DFT results

We ran HSE on substitutional Hf on the Al site neighboring substitutional C on the O site (Hf_Al–C_O) in α-Al2O3 (charge 0, spin 1/2, about C1 symmetry, nucleus: O with 4 Al at 1.87 to 1.94 Å, 2.83 Å from the atom with the most spin) and found that its ¹⁷O principal hyperfine coupling constant (smallest in magnitude) is -3.41 MHz, its intermediate-magnitude principal value of the ¹⁷O hyperfine tensor is -3.44 MHz, its largest-magnitude principal value of the ¹⁷O hyperfine tensor is -9.55 MHz and its core-polarization contribution to the ¹⁷O isotropic hyperfine coupling constant is 1.34 MHz. When the band of the Ge-H stretch of GeH bonded to three Si (one mode per cell) at the reacting site after the step O-H* + HfCl4 → O-HfCl3* + HCl on Si0.5Ge0.5(100) with OH at each dimer's Si site and H at its Ge site, arranged on alternate sides of the dimer row (1.2 nm² cell) is calculated with rev-vdW-DF2 (remark: one random arrangement of the alloy; the product may have lower forms), the harmonic vibrational wavenumber ν̃ is 2001 cm⁻¹. When substitutional Co on the Al site (Co_Al) in wurtzite AlN (net spin 4 μB at charge 0 and 3 μB at charge -1) is calculated with DD-r2SCAN, the (1−/0) thermodynamic transition level above the valence band edge is 2.50 eV and the (1−/0) thermodynamic transition level below the conduction band edge is 4.15 eV. When AlCl3 adsorbed on the Al-terminated NiAl(100) surface is calculated with rev-vdW-DF2, the shortest adsorbate-surface Al-Al bond length is 2.52 angstrom, the shortest interfacial Cl–Al bond, adsorbate Cl to surface Al is 2.35 angstrom and the longest Al-Cl bond length in the adsorbate is 2.37 angstrom. We ran r²SCAN on Ga vacancy point defect near the junction of GaN(0001) and Al0.25Ga0.75N lattice-coherent with it in the plane (6.1 Å into the Al0.25Ga0.75N from interface 2, the N face, (000-1), of GaN against Al0.25Ga0.75N, at a site bonded to 4 N) (remark: one site in one model; one charge is only metastable; the defect moves or rebonds away from this site; includes a wider rearrangement of the stack; a broken-symmetry spin state; the same calculation in HSE06 missed its lab check) and found that its energy of the +2/+1 transition level relative to the valence-band edge of GaN is -0.41 eV. When the reaction Si-C + H2S → Si-SH + H-C of one molecule with one Si-C bond in amorphous Si40C44H60 (SiC:H, [H] = 42 at.%) (at one 1.9 Å bond picked as typical, with the attacked Si bonded to 4 C, and the leaving C to 2 H and 2 Si at angles of 106°, 108° and 109° to the bond, before the molecule comes) is calculated with r2SCAN+rVV10 (remark: the glass is a bond-switching model), the Bader effective charge of the Si being attacked is 2.76 e and the partial charge (Bader) on the leaving C is -1.39 e. We ran rev-vdW-DF2 on an ordered monolayer of the alcohol C18H38O (R-OH → RO* + ½ H2, R = octadecyl) on bare Cu(100) (5.26 molecules per nm², 2 per cell) (remark: not checked against measurements) and found that its ΔE_rxn per molecule (vs uncoated surface + gas, negative if favourable) is -1.87 eV, its reaction energy per unit area relative to the uncoated surface and gas-phase molecules (negative = favorable) is -9.8 eV/nm² and its bare-substrate work function is 4.83 eV. When the reactant complex of the gas-phase protolysis HfI4 + CH3CH2OH → Hf(CH3CH2O)I3 + HI (singlet) is calculated with ωB97M-V//ωB97X-D3(BJ) (remark: not checked against measurements), the H(298 K) − ΣH(free reactants, 298 K) is -84.3 kJ mol⁻¹. When the reaction AlCpCl2* → AlCpCl* + Cl* on Al/Cu-terminated η2-CuAl(001) (axes b < c < a) is calculated with optB88-vdW//rev-vdW-DF2 (remark: this method puts whole depositions too far uphill), the ΔrE for separately adsorbed species is 0.41 eV. When the band of the bend of SiH bonded to three Si (8 modes per cell) at the reacting site after the step Si-H* + Ru(EtCp)(dmpd) → Si-Ru(EtCp)* + Hdmpd (dmpd = 2,4-dimethylpentadienyl) on H-saturated Si(100)-2×1 (two H per dimer, one on each Si) (1.2 nm² cell) is calculated with GGA-PBEsol (remark: not checked against measurements; the product may have lower forms), the surface-normal component of the infrared intensity per cell is 0.4 km/mol. We ran r2SCAN+rVV10 on the reaction Ga-O + NH3 → Ga-NH2 + H-O of one molecule with one Ga-O bond in glassy InGaZnO4 (at the bond with the lowest transition state found) (remark: barely checked against measurements; a learned potential made the glass; probably about 0.2 eV too low, to judge by coupled cluster on molecules; the search is unsure in glasses with a metal; includes the molecule's move from another atom, where it may react more easily) and found that its activation energy Ea from the lowest-energy pre-reaction state at the bond is 1.04 eV. When substitutional Pt on the Ge site (Pt_Ge) in orthorhombic GeSe is calculated with HSE, the d_min(Pt–Se), q = 0 is 2.45 angstrom, the Δr(Pt) from the lattice site, q = 0 is 1.51 angstrom, the d_min(Pt–Se), q = -2 is 2.45 angstrom and the Δr(Pt) from the lattice site, q = -2 is 1.12 angstrom. We ran B3LYP-D4/C-PCM on the reaction in water of the H2PO4⁻ anion with the silicon nitride model compound Si(NH2)2(OH)-NH2 to break the Si–N bond (3 further explicit waters, etchant at 1 mol/L, associative path) (remark: this method missed its lab check; ωB97M-V's Si-N barriers are far below those from measured etch rates) and found that its G(top) − G(bottom) at 25 °C for the two points that set the ωB97M-V barrier is 23.5 kJ mol⁻¹. When an In atom (neighbours O at 2.01, 2.04, 2.08, 2.22 and 2.34 Å; nearest metal In at 3.23 Å; 3.64 Å from the defect) at an O vacancy (charge +2; the missing O was bonded to 4 In and 1 Zn; nearest metals Zn at 2.3 Å, In at 2.4 Å, In at 2.4 Å, In at 2.5 Å and In at 2.8 Å) in amorphous In-Zn oxide (In:Zn = 2:1) is calculated with LAK on r2SCAN geometries (remark: such values missed their lab check, which had only other elements; a learned potential made the glass; includes a lasting rearrangement of the glass), the ¹¹⁵In quadrupole coupling C_Q (eQV_zz/h) is 225 MHz and the η (EFG) is 0.81. When interstitial-type O defect near the boundary of non-crystalline SiO2 on non-crystalline InGaZnO4 (3.7 Å into the amorphous InGaZnO4 from interface 1, bonded to 1 O at charge +2, bonded to 2 Ga + 1 In at charge -2) is calculated with HISS (remark: one site in one model; shallow levels aren't counted; includes a wider rearrangement of the stack; the defect moves or rebonds away from this site; its depth differs with its charge), the lowest-formation-energy charge state with the Fermi level at the valence band edge of amorphous InGaZnO4 is 2 e and the thermodynamically stable charge state for EF at the a-InGaZnO4 CBM is -2 e. When an O self-interstitial neighboring substitutional Zr on the La site (O_i–Zr_La) in hexagonal La2O3 (charge +1, at a 6-fold site of O, C1 symmetry, further mode above the host's phonon bands: the only one, largest on an O with 1 Zr, 3 La and 5 O as neighbours) is calculated with r²SCAN, the ω_harm is 614 cm⁻¹.